DFT results

According to rev-vdW-DF2 with HSE06 band edges, Si on Zn's site in wurtzite ZnO (space group P63mc) (with the pure elements as reservoirs) (remark: not checked against measurements) has a formation energy with the Fermi level at midgap of -4.33 eV and a lowest-formation-energy charge state at midgap of 2 e. At the r2SCAN+rVV10 level, AsH3 adsorbed on the hydroxylated α-Al2O3 (0001) surface (15.3 bridging OH nm⁻²) (molecularly adsorbed at 0.73 per nm²) shows a deformation energy of the substrate of 0.01 eV, an energy cost of distorting the adsorbate from its free geometry to its adsorbed geometry of 0.00 eV, an interaction energy of the strained adsorbate and surface in the distortion/interaction analysis of -0.32 eV, a nonlocal correlation contribution to the adsorption energy (dispersion) of -0.15 eV, a ΔE_ZPE on adsorption of 0.04 eV and a top harmonic vibrational wavenumber of the adsorbate of 2220 cm⁻¹. At the rev-vdW-DF2//r2SCAN+rVV10 level, acetic acid adsorbed on pristine Ru(0001) (1.01 nm² periodic slab model) (remark: this method missed its lab check on desorption) shows a molecular adsorption energy (negative if bound) of -0.92 eV. At the PBE0-D3(BJ)//ωB97X-D3(BJ) level, the gas-phase dissociative electron attachment e⁻ + Co(CO)(NO)(SMe2) → Co(NO)(SMe2)⁻ + CO (remark: not checked against measurements) shows a 0 K thermochemical threshold energy of 1.45 eV. According to r2SCAN+rVV10//rev-vdW-DF2, an adlayer of acac on Ni/Si-terminated NiSi(111) (1.54 nm² cell, acac: acetylacetonate) (remark: not checked against measurements) has a coverage-dependent average formation energy per adsorbate, θ = 0.6 nm⁻², relative to CH4, H2O and H2 in the gas phase of 3.40 eV, a coverage-dependent average formation energy per adsorbate, θ = 1.3 nm⁻², relative to CH4, H2O and H2 in the gas phase of 3.30 eV, a coverage-dependent average formation energy per adsorbate, θ = 1.9 nm⁻², relative to CH4, H2O and H2 in the gas phase of 3.41 eV and a coverage-dependent average formation energy per adsorbate, θ = 2.6 nm⁻², relative to CH4, H2O and H2 in the gas phase of 3.54 eV. At the r2SCAN on HSE06 geometries level, As on Ga's site in zinc-blende GaAs (space group F-43m) (charge +1, spin 1/2, about Td symmetry) shows a total spin population on the As atoms of 0.87 electrons and a total spin population on the Ga atoms of 0.13 electrons. According to rev-vdW-DF2, the decomposition of adsorbed CHNH2 to adsorbed CHNH and adsorbed H on the silicon-terminated (10-11) face of hexagonal MoSi2 has a N-H bond length in the transition state (breaking bond) of 1.43 Å, a ν‡ (magnitude of the imaginary frequency, fixed slab) of 1199 cm⁻¹, a net Bader charge of the adsorbate at the transition state of -1.57 e and a zero-point energy correction to the forward activation energy of -0.22 eV. According to PBEsol (partly with r2SCAN force constants) + T-matrix, Pt incorporated on the Si sublattice in zinc blende Ge0.5Si0.5 (ordered structure, neutral charge state) (remark: not checked against measurements; rough, as its electronic state depends on the k-points; the real, disordered material conducts heat much less well; rough, as an atom is too loosely held to be harmonic; the force constants are rough) has a phonon-scattering resonance frequency f_res of 0.20 THz. According to r²SCAN, an O atom (bonded to 2 Ga; 3.48 Å from the defect) at interstitial H (charge -1; as H on metal; nearest metals Zn at 1.6 Å, Zn at 1.7 Å, In at 3.2 Å, In at 3.4 Å and Zn at 3.4 Å) in a-InGaZnO4 (low density, 5.53 g/cc) (remark: not checked against measurements; a learned potential made the glass; usually not the lowest form at this charge; without the cell's charged background, about 0.2 eV higher per unit of positive charge; with the core hole its sign may differ) has an initial-state chemical shift of the O 1s binding energy from its mean in the defect-free film of -0.76 eV and an O 1s binding energy shift in the initial-state approximation, relative to the same atom without the defect of -0.02 eV. According to r2SCAN+rVV10 + spin-orbit coupling, hydrogen atom replacing selenium in a free-standing InSe monolayer (remark: such values missed their lab check) has a trap level Et − Ev (1+/0) of 1.08 eV, a trap depth Ec − Et (1+/0) of 0.96 eV, a vacuum-aligned ε(+1/0) of -5.16 eV, a trap level Et − Ev (0/1−) of 1.46 eV, a trap depth Ec − Et (0/1−) of 0.59 eV and a vacuum-aligned ε(0/-1) of -4.78 eV. According to r2SCAN-D4//ωB97X-D3(BJ), the gas-phase dissociation Se(iPr)Cl → Se(iPr) + Cl (remark: not checked against measurements) has a D_0 of 2.73 eV. According to HSE, B on C's site in 3C-SiC (space group F-43m) (3C polytype, charge 0, spin 1/2, about C1 symmetry, nucleus: C with 4 Si at 1.88 to 1.90 Å, 3.12 Å from the atom with the most spin) has a ¹³C hyperfine A-tensor eigenvalue closest to zero of 5.86 MHz, a principal ¹³C hyperfine coupling constant of intermediate magnitude of 6.10 MHz, an A(¹³C) principal value (largest in magnitude) of 25.8 MHz and a core contribution to A_iso(¹³C) of -7.14 MHz. According to HSE06-D3//r2SCAN+rVV10, NH3 adsorbed on bare Si(111), with adatoms and rest atoms (2×2) (coverage 0.65 per nm², intact) (remark: the same calculation in r2SCAN+rVV10 missed its lab check) has an adsorption energy (negative if bound) of -0.97 eV. According to HSE06 ΔSCF on r2SCAN+rVV10 geometries, an O atom (in O2; bonded to O, and to Si of the surface) of reacted O3 (split into O (on Si) and O2 (on N and Si)) on adsorbate-free β-Si3N4(0001) (coverage 0.67 × 10¹⁴ cm⁻²) (remark: its lab check passed, but had no case like this; the surface is metastable, as it has a lower form; other products may be lower; less sure, as electrons probably drifted into a level that the hole pulls down) has an O 1s core-level binding energy (CLBE, from the surface's pre-adsorption vacuum level, aligned to one measured peak) of 536.55 eV. According to PBE0-D3(BJ), gaseous Si(iPr)F3 has a d(Si-C), centre to ligand of 1.842 Å, a d(Si-F), centre to ligand of 1.582 Å, an intrinsic atomic orbital partial charge on the central silicon of 1.92 e and a q(Si) of the central atom from Bader analysis of 3.19 e. According to scalar-relativistic r2SCAN, the manganese–tin neutral-atom pair in isolation (lowest unrestricted SCF solution located) has an expectation value of S² at a separation of 0.3 Å of 0.75, an expectation value of S² at a separation of 0.35 Å of 0.75, an expectation value of S² at a separation of 0.4 Å of 0.86, an expectation value of S² at a separation of 0.45 Å of 1.59, an expectation value of S² at a separation of 0.5 Å of 0.77 and an expectation value of S² at a separation of 0.6 Å of 0.76. At the r2SCAN + a Boltzmann size-effect model level, B33 ZrAl (orientation-averaged, single crystal, diffuse surface scattering (p = 0)) (remark: not checked against measurements; its bulk resistivity comes from a calculation that missed its lab check) shows an electrical resistivity as a 5 nm thin film at 295 K of 54.5 μΩ-cm, an electrical resistivity as a 10 nm thin film at 295 K of 45.2 μΩ-cm, an electrical resistivity as a 20 nm thin film at 295 K of 40.5 μΩ-cm and an electrical resistivity as a 50 nm thin film at 295 K of 38.0 μΩ-cm. According to HSE, I adatom on a freestanding 2H-WSe2 monolayer (remark: such values missed their lab check) has a trap level Et − Ev (1+/0) of -0.27 eV, a trap depth Ec − Et (1+/0) of 2.35 eV, a vacuum-aligned ε(+1/0) of -5.75 eV, a trap level Et − Ev (0/1−) of 1.09 eV, a trap depth Ec − Et (0/1−) of 0.98 eV and a vacuum-aligned ε(0/-1) of -4.38 eV. According to HSE, N_O in amorphous Ga-Zn oxide (Ga:Zn = 1:5) (site: O, original coordination: 4 Zn (1.82, 2.05, 2.12, 2.18 Å)) (remark: a learned potential made the glass; not checked against measurements, and a related check on crystals missed; a single hole may be bound too weakly; one site in one model) has a trap depth Ec − Et (1+/0) of 1.59 eV, a trap depth Ec − Et (0/1−) of 1.01 eV, a trap level Et − Ev (1+/0) of 0.90 eV and a trap level Et − Ev (0/1−) of 1.48 eV. According to transition-state theory with Eckart tunneling on PW6B95-D3(BJ)//ωB97X-D3(BJ), the gas-phase abstraction HfF4 + H → HfF3 + HF (remark: not checked against measurements; strong spin-orbit coupling is left out) has a log10 of the high-pressure-limit rate constant (cm³ molecule⁻¹ s⁻¹) at 100 °C of -23.4, a log10 of the high-pressure-limit rate constant (cm³ molecule⁻¹ s⁻¹) at 200 °C of -20.6, a log10 of the high-pressure-limit rate constant (cm³ molecule⁻¹ s⁻¹) at 300 °C of -18.7 and a log10 of the high-pressure-limit rate constant (cm³ molecule⁻¹ s⁻¹) at 400 °C of -17.4. According to r2SCAN+rVV10, Ta on Zr's site beside an adatom of H in free-standing monolayer 1T-ZrS2 (remark: depends on the cell's size; the carrier is lower when delocalised; the same atoms are lower as another defect; such values missed their lab check) has a trap level Et − Ev (0/1−) of 1.74 eV, a trap depth Ec − Et (0/1−) of -0.21 eV and a vacuum-aligned ε(0/-1) of -5.06 eV. According to RPBE, L21 Ni2ZrAl (remark: not checked against measurements; the lattice has imaginary phonons at 295 K in one or more functionals) has a ballistic conductance per unit area across the (001) plane of 0.687 ×10¹⁵ S/m², a ballistic conductance per unit area across the (110) plane of 0.765 ×10¹⁵ S/m², a ballistic conductance per unit area across the (111) plane of 0.830 ×10¹⁵ S/m² and a mean ballistic G/A, averaged over all planes of 0.771 ×10¹⁵ S/m². According to transition-state theory on RPBE//r2SCAN+rVV10, the reaction CH3* + H* → CH4(g) (recombinative desorption) at two neighbouring top atoms (Ga-CH3 and Ga-H) on otherwise H-covered GaN(0001) surface at +1.5% biaxial in-plane strain (three out of four top-layer atoms carry H, 1.08 nm² simulation cell) (remark: r2SCAN+rVV10 missed its lab check on barriers) has a base-10 logarithm of the barrier-crossing rate constant in s⁻¹ at 700 °C of 0.9, a base-10 logarithm of the barrier-crossing rate constant in s⁻¹ at 900 °C of 3.0 and a base-10 logarithm of the barrier-crossing rate constant in s⁻¹ at 1100 °C of 4.4. At the ωB97X-D3(BJ) level, gaseous MoF2Cl (name: chlorodifluoromolybdenum) shows a ZPVE of 0.138 eV. At the ωB97M-V/SMD//B3LYP-D4 level, Si-N bond breaking in silicon nitride (modeled by the cluster Si(NHSiH3)2F-NHSiH3) by an aqueous F⁻/NH4⁺ etchant (with 3 extra water molecules treated explicitly, 1 mol L⁻¹ preassembled etchant, via an associative pathway) (remark: this method missed its lab check) shows an electronic energy change from the isolated reactants to the product complex of -99.4 kJ/mol. According to rev-vdW-DF2, Ti(N(CH3)2)3Cp adsorbed on Si/Ti-terminated C54-TiSi2(131) (axes a < b < c) (remark: some starts fell apart, so it may be short-lived) has a zero-point energy change on adsorption (ΔZPE) of 0 eV, a Bader net charge Q_ads of -0.25 e, an adsorbate-induced work function change, one adsorbate per 1.84 nm² of -0.93 eV and a top harmonic vibrational frequency of the adsorbed species of 3144 cm⁻¹. At the DD-PBE0 on HSE06 geometries level, Pb incorporated on the Si sublattice in α-quartz SiO2 (+1 charge state, S = 1/2, symmetry close to C1) (remark: HSE06, which gave the structure, may spread the hole too far) shows a total spin population on the O atoms of 1.02 electrons, a total spin population on the Pb atoms of -0.01 electrons and a total spin population on the Si atoms of -0.01 electrons. According to r2SCAN+rVV10, butanal adsorbed on bare W(110) (coverage 0.88 per nm², intact) has a length of the shortest adsorbate-to-surface C-W bond of 2.24 Å, a length of the shortest adsorbate-to-surface O-W bond of 2.07 Å, a length of the shortest adsorbate-to-surface H-W bond of 2.06 Å, a largest change in d(C–O) from the free to the adsorbed molecule of 0.237 Å, a largest change in d(C–H) from the free to the adsorbed molecule of 0.059 Å and a largest change in carbon-carbon bond length on adsorption of 0.011 Å. At the spin-polarized r2SCAN+rVV10 on geometries relaxed without spin level, a shorted SrNbO3(001)/PbZr0.5Ti0.5O3(001)/SrNbO3(001) MFM stack (tetragonal P4mm ferroelectric, SrO electrode termination) (17 cation planes thick, ending in (Zr,Ti)O2, ordered alloy, cubic perovskite SrNbO3 strained to fit the film, abrupt single-domain model) (remark: the same calculation in r2SCAN+rVV10 missed its lab check; sensitive to the k-mesh; carriers spilled into the film in r2SCAN+rVV10, so barriers and fields reflect a pinned band edge, not the interface; includes any change in the interface's bonding) shows a change in the interfacial barrier EC − EF on ferroelectric switching (P away from minus toward the electrode) of 0.75 eV. According to HSE06 on r2SCAN+rVV10 geometries, HfO2 (polar orthorhombic, No. 29) doped with Gd and Ta on 3.12% and 3.12% of the cation sites respectively (zero external stress, random alloy modelled by one Hf30GdTaO64 SQS) (remark: not checked against measurements; 4f levels left out) has a calculated band gap (counting any defect levels) of 5.36 eV. According to HSEsol, Pb on Hf's site in monoclinic HfO2 (space group P21/c) (in its lowest form at each charge) (remark: not checked against measurements) has a lowest eigenvalue of the elastic dipole tensor in charge state 0 (positive for lattice expansion) of 3.5 eV, a second-largest principal component of the elastic dipole tensor for charge state 0 (positive if the defect expands the lattice) of 5.8 eV and a P1 in the 0 charge state (elastic dipole principal values ordered P1 ≥ P2 ≥ P3, positive for dilatation of the crystal) of 7.0 eV. At the scalar-relativistic r2SCAN level, the copper–tantalum neutral-atom pair in isolation (most stable electronic state found) shows a HOMO level at 1.4 Å separation of -3.75 eV, a HOMO level at 1.5 Å separation of -4.32 eV, a HOMO level at 1.6 Å separation of -4.31 eV, a HOMO level at 1.8 Å separation of -4.18 eV, a HOMO level at 2 Å separation of -4.07 eV and a HOMO level at 2.2 Å separation of -4.06 eV.